Calculated properties

Compound; Symmetry; System; Method; Remark; Formation enthalpy [eV atom⁻¹]
tetragonal ordered GaP0.5As0.5; #123; -; RPA@r2SCAN; -; -0.01
hexagonal C2PbSeTi4; #187; -; PET-OMat-S (machine-learned potential); -; -0.85
Ba2SnBi2; Ibam; -; SevenNet-l3i5 (machine-learned potential); doubtful: it relaxed to a cell whose proportions differ from the given one's by over 8%; -0.67
monoclinic C4H4I2CdN2; #15; -; DFT (LDA); doubtful: it includes the strain energy of another functional's geometry; -0.25
trigonal Al3CoNiRu; #164; P-3m1 ordering, 100% unlike pairs; SevenNet-l3i5 (machine-learned potential); -; -0.69
Y4BiS3; I4/mmm; -; DFT (LDA); -; -1.88
tetragonal HfRu2Ti2V2Zr; #115; -; MS-PBEl; doubtful: it includes the strain energy of another functional's geometry; -0.37
orthorhombic Bi3SSc4; #65; -; r2SCAN+D3(BJ); -; -1.13
orthorhombic CLiNO; #63; -; MACE-MPA-0+D3(BJ) (machine-learned potential); doubtful: it relaxed to a cell whose proportions differ from the given one's by over 8%; -1.07
rhombohedral O6PtSc2Sn; #146; -; hybrid DFT (HSE06); -; -2.09
tetragonal Al2CoNi5; #139; -; PET-OMat-S (machine-learned potential); -; -0.38
tetragonal Li2MgSiTe4; #121; -; r2SCAN-L; -; -0.71
CsLiIrCl6; P312; -; DFT (LDA); doubtful: it includes the strain energy of another functional's geometry; -1.39
triclinic CaGeHfO7Si; #1; -; DFT (PBEsol); -; -2.91
cubic BaO3Ta; #221; -; TM; -; -3.00
orthorhombic LuN4O2ScTa2; #42; -; r2SCAN+rVV10; doubtful: it includes the strain energy of another functional's geometry; -2.08
MnPtSe4; C2/m; -; r2SCAN+rVV10; -; -0.54
triclinic AgAuGa2Te8; #2; -; hybrid DFT (HSE06); doubtful: it includes the strain energy of another functional's geometry; -0.07
trigonal Cd2Mg4STe5; #156; -; PET-MAD-S 1.6 (machine-learned potential); -; -0.85
monoclinic ClSTi; #12; -; DFT (LDA); doubtful: it includes the strain energy of another functional's geometry; -1.69
hexagonal N2NbSc; #187; -; DFT (PBEsol); -; -1.71
monoclinic Ag2Bi2In; #11; -; PET-OMat-S (machine-learned potential); -; 0.07
rhombohedral CuScSeTe; #160; -; DFT (LDA); -; -0.73
orthorhombic Si2TaTi3; #42; -; hybrid DFT (HSE06); doubtful: it includes the strain energy of another functional's geometry; -0.75
tetragonal Cu3In4Sn; #99; -; rev-vdW-DF2; doubtful: it includes the strain energy of another functional's geometry; 0.10
tetragonal Al2N4ScY; #119; -; MACE-MPA-0 (machine-learned potential); -; -1.32
Fe7Co; Pmmm; -; MACE-MPA-0 (machine-learned potential); -; -0.02
UNiGa5; P4/mmm; -; DFT (r2SCAN); "not the ground state; doubtful"; -0.39
monoclinic Co2Mg2Si3; #12; -; BLYP; doubtful: it includes the strain energy of another functional's geometry; -0.23
trigonal ordered Ta0.5Nb0.5As; #156; -; AM05; doubtful: it includes the strain energy of another functional's geometry; 0.13
Cu2SiSe3; Cm; Cm order with 50% unlike pairs; PET-OMAD-S (machine-learned potential); -; -0.19
rhombohedral AlCd2In3S8; #166; -; PBEsol+D3(BJ); doubtful: it includes the strain energy of another functional's geometry; -0.80